DFT results

Ni(111) bonded to La2SiO5(100) by r2SCAN+rVV10 (remark: this method failed a lab check: a work of adhesion's change between two substrates) => ideal work of separation 1.19 J/m2, work of adhesion Wad (at most 2γ_metal) 1.19 J/m2, Young–Dupré contact angle 121 °
I4/mmm Ba2ZnN2(101)/Cmce LaOS(111) interface by r2SCAN+rVV10 with HSE06 band edges => VBM of Ba2ZnN2 relative to LaOS 0.21 eV, CBM of Ba2ZnN2 relative to LaOS -1.12 eV